matlockite-type lead fluorobromide / r²SCAN, of the electrons alone, at long wavelengths / birefringence 0.200 / refractive index 2.217
HgPb$_{2}$O$_{2}$I$_{2}$ in C2/m / r²SCAN, of the electrons alone, at long wavelengths / birefringence 0.250 / refractive index 2.528
CsPdTlP2 in Cmcm / r²SCAN, of the electrons alone, at long wavelengths / birefringence 1.066 / refractive index 3.791
Cs$_{2}$TeS$_{2}$ in Cmc2$_{1}$ / r²SCAN, of the electrons alone, at long wavelengths / birefringence 0.430 / refractive index 2.174
HfCl$_{4}$ (hafnium tetrachloride) in P2/c / r²SCAN, of the electrons alone, at long wavelengths / birefringence 0.107 / refractive index 1.781
CeNBr in P4/nmm / r²SCAN, of the electrons alone, at long wavelengths / birefringence 0.617 / refractive index 2.786
BPS$_{4}$ (boron thiophosphate) in I222 / r²SCAN, of the electrons alone / birefringence 0.508 / refractive index 2.077
K3F7 in C2/m / r²SCAN, of the electrons alone / birefringence 0.631 / refractive index 1.607
CdBiSe$_{2}$Cl in C2/m / r²SCAN, of the electrons alone, at long wavelengths / birefringence 0.672 / refractive index 2.902
TlBiS$_{2}$ (thallium bismuth sulfide) in R$\bar{3}$m / r²SCAN, of the electrons alone, at long wavelengths / birefringence 0.080 / refractive index 3.605
Mg$_{2}$TlSbTe$_{4}$ in R$\bar{3}$m / r²SCAN, of the electrons alone, at long wavelengths / birefringence 0.259 / refractive index 3.939
Cd4Te6O13Cl6 in P-1 / r²SCAN, of the electrons alone, at long wavelengths / birefringence 0.242 / refractive index 2.056
ZnCl$_{2}$ (zinc chloride) in R3 / r²SCAN, of the electrons alone, at long wavelengths / birefringence 0.005 / refractive index 1.634; vs measured: ZnCl2 (uniaxial): refractive index = 1.687 (at 589 nm, single value)
RbCdSbTe3 in Cmc21 / r²SCAN, of the electrons alone / birefringence 1.069 / refractive index 3.253
Li$_{2}$ZrCl$_{6}$ (lithium zirconium chloride) in P$\bar{3}$1m / r²SCAN, of the electrons alone, at long wavelengths / birefringence 0.021 / refractive index 1.861
KZnP in P63/mmc / r²SCAN, of the electrons alone, at long wavelengths / birefringence 0.840 / refractive index 2.617
SiO2 in P21 / r²SCAN, of the electrons alone, at long wavelengths / birefringence 0.013 / refractive index 1.437; vs measured: SiO2 (amorphous): refractive index = 1.458 (visible); SiO2 (quartz (amethyst), P3121): size of the birefringence = 0.009 (single crystal)
SrP$_{2}$O$_{6}$ (strontium metaphosphate) in P2$_{1}$/c / r²SCAN, of the electrons alone, at long wavelengths / birefringence 0.036 / refractive index 1.576; vs measured: SrP2O6 (amorphous): refractive index = 1.5614 (at 546 nm)
Hg$_{2}$Zn$_{3}$C$_{4}$N$_{4}$Cl$_{2}$ in Cm / r²SCAN, of the electrons alone, at long wavelengths / birefringence 0.388 / refractive index 1.667
rock-salt lead selenide in Fm$\bar{3}$m / r²SCAN, of the electrons alone, at long wavelengths / birefringence 0.000 / refractive index 4.193; vs measured: refractive index = 4.65 (at 1240 nm)
Y$_{3}$LiSiSe$_{6}$S in P6$_{3}$ / r²SCAN, of the electrons alone, at long wavelengths / birefringence 0.028 / refractive index 2.746
ZrCl$_{4}$ (zirconium tetrachloride) in P2/c / r²SCAN, of the electrons alone / birefringence 0.114 / refractive index 1.775
AgC$_{2}$N$_{3}$ (silver dicyanamide) in P3$_{1}$21 / r²SCAN, of the electrons alone, at long wavelengths / birefringence 0.641 / refractive index 1.960
cinnabar-type mercury telluride / r²SCAN, of the electrons alone / birefringence 0.550 / refractive index 3.700; vs measured: HgTe (F-43m): refractive index = 3.7
Cs2TiAs2 in Ibam / r²SCAN, of the electrons alone, at long wavelengths / birefringence 1.679 / refractive index 2.837
NaBCNH3 in P-3m1 / HSE06, of the electrons alone, at long wavelengths / birefringence 0.162 / refractive index 1.496
LuOI (lutetium oxyiodide) in P4/nmm / r²SCAN, of the electrons alone, at long wavelengths / birefringence 0.195 / refractive index 2.147
PbS3 in P-421m / r²SCAN, of the electrons alone, at long wavelengths / birefringence 0.187 / refractive index 3.290
Cs2ZnF4 in I4/mmm / r²SCAN, of the electrons alone, at long wavelengths / birefringence 0.006 / refractive index 1.569
Ra2YSbO6 in Fm-3m / r²SCAN, of the electrons alone, at long wavelengths / birefringence 0.000 / refractive index 2.010
NaAuTe in Cmcm / HSE06, of the electrons alone, at long wavelengths / birefringence 0.560 / refractive index 2.390
Li$_{2}$Si$_{4}$O$_{9}$ (lithium tetrasilicate) in R3 / r²SCAN, of the electrons alone, at long wavelengths / birefringence 0.025 / refractive index 1.468